Simulation summary

Calculations on the reaction SiH4(g) → SiH3* + H* (dissociative adsorption; SiH3 goes to the Ge atom and H to the Si atom) at the two atoms of one dimer (bare Si and bare Ge) on clean silicon (001) surface with a 2×1 reconstruction (2.36 nm² cell) with RPBE//r2SCAN+rVV10 (remark: r2SCAN+rVV10 missed its lab check on barriers) yield a transition-state energy relative to the adsorbed state of 0.30 eV, a ΔE‡ measured from the infinitely separated reactants of 0.43 eV, a reverse barrier of 1.73 eV and an overall energy barrier (largest rise from any state to a later one) of 0.43 eV.

Calculations on the reaction Si-H* + SiMe3(NEt2) → Si-SiMe3* + HNEt2 (ligand exchange on a hydrogen-ended surface) on H-saturated Si(100)-(2×1) dimer surface, one H per dimer atom (1.18 nm² cell) with ωB97M-V//r2SCAN+rVV10 with a CCSD(T) cluster correction (remark: not checked against measurements) yield a transition-state energy relative to the adsorbed state of 1.33 eV, a ΔE‡ measured from the infinitely separated reactants of 0.66 eV, an Ea,rev (from adsorbed products) of 1.02 eV and an overall kinetic barrier for reaction and desorption (largest cumulative climb between any state and a later one) of 1.33 eV.

With HSE06-D3(BJ)//r2SCAN+rVV10, we obtain for the reaction Cl* + H* → HCl(g) (recombinative desorption) at neighbouring atoms of two dimers in one row (Si-Cl and Si-H) on Si(001)-(2×1) with spectator H adatoms and a single Sn atom buried directly below the reaction site (2.36 nm² cell) (remark: r2SCAN+rVV10 missed its lab check on barriers; a lower path may exist) an activation energy Ea of 2.95 eV, an Ea,rev (from adsorbed products) of 0.12 eV and an overall kinetic barrier for reaction and desorption (largest cumulative climb between any state and a later one) of 3.14 eV.

With r2SCAN+rVV10, we obtain for the reaction Mo(NtBu)2(NMe2)2 → Mo(NtBu)2(NMe2)* + NMe2* (Mo(NtBu)2(NMe2)2 = bis(tert-butylimido)bis(dimethylamido)molybdenum) on a-WO3 surface (4.1 OH nm⁻²) representing the native oxide of tungsten (1.46 nm² cell) (remark: this method missed its lab check on barriers; a lower path may exist; one patch of a glass that a learned potential made) a ΔE‡ (from the adsorbed state) of 0.46 eV and a transition-state level, with the zero of energy at the separated reactants of -1.08 eV.

Calculations on the reaction Hf(NO3)4 → Hf(NO3)3* + NO3* on Cu native-oxide surrogate, Cu2O(100) with 5.6 bridging OH per square nanometer (1.43 nm² cell) with HSE06-D3(BJ)//r2SCAN+rVV10 (remark: r2SCAN+rVV10 missed its lab check on barriers) yield a ΔE‡ (from the adsorbed state) of 1.57 eV and a transition-state level, with the zero of energy at the separated reactants of -0.14 eV.

Calculations on the reaction RuCp2 → Ru(C5H5)* + C5H5* (RuCp2 = bis(cyclopentadienyl)ruthenium) on (0001)-oriented Ru with a (2×2) superstructure of hcp-bound O (one O per four surface Ru atoms) (1.01 nm² cell) with RPBE//r2SCAN+rVV10 (remark: r2SCAN+rVV10 missed its lab check on barriers; the saddle covers only part of the step) yield a ΔE‡ (from the adsorbed state) of 1.77 eV and a transition-state level, with the zero of energy at the separated reactants of 2.20 eV.

Calculations on the etch step (*O)SiF3 + CF4(g) → *OCF3 + SiF4(g) (CF4 breaking the last Si-O back bond; once the site has reacted with 2 HF) on OH-terminated amorphous SiO2 (4.1 OH nm⁻²) (at the Si that starts bonded to F at 1.56, F at 1.57, F at 1.57 and O at 1.60 Å, whose 1.60 Å bond breaks, 1.45 nm² cell) with RPBE//r2SCAN+rVV10 (remark: r2SCAN+rVV10 missed its lab check on barriers; one patch of a glass that a learned potential made; one site of one small amorphous model; the surface is metastable, as it has a lower form) yield an intrinsic activation barrier (referenced to the adsorbed reactants) of 2.88 eV, a transition-state energy minus the sum of the isolated reactant energies of 3.15 eV, an Ea,rev (from adsorbed products) of 2.89 eV and an overall barrier height (greatest energy of any state above any preceding one, desorption steps included) of 3.15 eV.

With ωB97M-V//r2SCAN+rVV10, we obtain for the reaction O-H* + SiMe3(NMe2) → O-SiMe3* + HNMe2 (SiMe3(NMe2) = (dimethylamino)trimethylsilane) on amorphous Ta2O5 surface with an OH density of 4.7 nm⁻² (1.27 nm² cell) (remark: r2SCAN+rVV10 missed its lab check on barriers; a lower path may exist; one patch of a glass that a learned potential made; the slab has a lower form) a ΔE‡ (from the adsorbed state) of 0.70 eV and a transition-state level, with the zero of energy at the separated reactants of -0.80 eV.